Task: estimate the DFT (r2SCAN) result for Ba2RhIrSn4 (Amm2) (remark: metallic, and in good metals electrons carry most of the heat).
Answer: bulk over shear modulus 2.23, longitudinal sound speed 3.51 km/s, transverse sound speed 1.86 km/s, mean sound speed 2.08 km/s, Debye temperature 206 K and minimum lattice thermal conductivity 0.45 W/(m K)

Task: estimate the DFT (r2SCAN) result for tetragonal CaNiAsN (P4/nmm, No. 129).
Answer: electrons per atom (filled shells, Ni 3d) 8.9, band centre from the Fermi level (filled shells, Ni 3d) -2.64 eV, electrons per atom (filled shells, As 4s) 1.5, band centre from the Fermi level (filled shells, As 4s) -12.57 eV, electrons per atom (filled shells, As 4p) 3.4 and band centre from the Fermi level (filled shells, As 4p) -4.99 eV

Q: What does DFT (r2SCAN) give for monoclinic Ba6Au3Bi (P21/m, No. 11)?
A: The theoretical band gap with spin-orbit coupling is 0.00 eV.

Q: What does r²SCAN+rVV10 give for BaSbS2F (P-1)?
A: The hole mass (at 9° from a) is 2.7 m_e, the hole mass (at 9° from b) is 3.8 m_e and the hole mass (normal to the ab plane) is 26 m_e.

Task: estimate the DFT (r2SCAN) result for the 197Au Mössbauer spectrum of cubic YScPtAu (F-43m, No. 216).
Answer: quadrupole splitting (Au) 0.00 mm/s

Task: estimate the r²SCAN+rVV10 result for C14H14Cl2N2O4Pt (C2/c).
Answer: mean Bader charge (N) -1.25 e, mean Bader charge (H) 0.11 e, mean Bader charge (Pt) 0.72 e, mean Bader charge (C) 0.44 e, mean Bader charge (O) -1.19 e and mean Bader charge (Cl) -0.55 e

Q: What does DFT (r2SCAN) give for hexagonal Hf6NiSi2 (P-62m, No. 189)?
A: The permittivity at 633 nm (ε1) is -0.58 and the permittivity at 633 nm (ε2) is 22.

Task: estimate the DFT (r2SCAN) result for orthorhombic ZrRh6Al5 (Cmmm, No. 65).
Answer: states at the Fermi level 0.29 per eV per atom

Task: estimate the DFT (r2SCAN) result for monoclinic Fe2Pd8Cu (C2/m, No. 12).
Answer: net moment 0.82 μB per atom

Task: estimate the r²SCAN+rVV10 result for monoclinic C3H6Br2Cu2N6 (P21/m, No. 11).
Answer: energy of formation -0.26 eV per atom

Task: estimate the r²SCAN+U result for monoclinic CsCoPuCl6 (C2, No. 5).
Answer: mean Bader charge (Cs) 0.91 e, mean Bader charge (Co) 1.29 e, mean Bader charge (Pu) 2.07 e and mean Bader charge (Cl) -0.71 e

Q: What does r²SCAN+U give for orthorhombic NiNpSn2O8 (Cmmm, No. 65)?
A: The energy above hull is 47 meV/atom and the density is 7.37 g/cm³.

Task: estimate the DFT (r2SCAN) result for orthorhombic ZrSn (Pnma, No. 62).
Answer: absorption of a small sphere in water (400 to 700 nm) 15 μm²/μm³ and absorption of a small sphere in water (700 to 1350 nm) 5.7 μm²/μm³

Task: estimate the hybrid DFT (HSE06) result for monoclinic Cs2Cd2Po2S (C2/m, No. 12).
Answer: theoretical band gap 1.81 eV

Q: What does DFT (r2SCAN) give for tetragonal Li2O (P42/mnm, No. 136)?
A: The elastic constant (C11) is 79.0 GPa, the elastic constant (C12) is 75.3 GPa, the elastic constant (C13) is 38.3 GPa, the elastic constant (C33) is 196 GPa, the elastic constant (C44) is 60.3 GPa and the elastic constant (C66) is 76.6 GPa.

Q: What does DFT (r2SCAN) give for orthorhombic YMg2Co (Cmcm, No. 63)?
A: The states at the Fermi level per eV per atom of its element (Y 4d) is 0.64 and the states at the Fermi level per eV per atom of its element (Co 3d) is 0.37.